Crystal  Space group  Functional  Remark  Result
SrPb2O2F2  C2/m  r2SCAN  doubtful  direction-averaged hole mass m_h (harmonic mean) 1.911 m0
La4S2TeSeH4  C2/m  optPBE-vdW  -  direction-averaged hole mass m_h (harmonic mean) 0.808 m0; excess enthalpy over a mechanical mixture of P-3m1 La2STeH2 and P-3m1 La2SSeH2 10.37 meV atom⁻¹
rhombohedral ScInO3  R-3  r2SCAN  -  direction-averaged hole mass m_h (harmonic mean) 1.813 m0
monoclinic Cu2CdSnS2Se2  C2  HSE06  -  direction-averaged hole mass m_h (harmonic mean) 0.308 m0
cubic ordered Sr0.75Ba0.25S  Pm-3m  rev-vdW-DF2  -  direction-averaged hole mass m_h (harmonic mean) 0.512 m0; Hill-averaged shear modulus G_H 32.50 GPa; isotropic Young's modulus in the Voigt–Reuss–Hill (VRH) scheme 79.86 GPa; elastic tensor component C11 114.5 GPa; elastic tensor component C12 16.26 GPa
rhombohedral RbIrS2  R-3m  r2SCAN  -  direction-averaged hole mass m_h (harmonic mean) 0.858 m0
rhombohedral KLuTe2  R-3m  AM05  -  direction-averaged hole mass m_h (harmonic mean) 0.286 m0
trigonal LiLaTe2  P-3m1  AM05  -  direction-averaged hole mass m_h (harmonic mean) 0.428 m0
cubic GaNbO4  F-43m  optB86b-vdW  doubtful  direction-averaged hole mass m_h (harmonic mean) 3.766 m0
cubic LiLuPdSn  F-43m  r2SCAN  -  direction-averaged hole mass m_h (harmonic mean) 0.207 m0
tetragonal CdHg2BeTe4  I-4  r2SCAN+D3(BJ)-ATM  -  direction-averaged hole mass m_h (harmonic mean) 0.165 m0
monoclinic Na4Zr2Se3S3  Cm  r2SCAN  -  direction-averaged hole mass m_h (harmonic mean) 0.701 m0; Hill-averaged shear modulus G_H 15.39 GPa; isotropic Young's modulus in the Voigt–Reuss–Hill (VRH) scheme 40.73 GPa; Hill-averaged Poisson ratio 0.323; aggregate compressional wave velocity V_P 4.069 km/s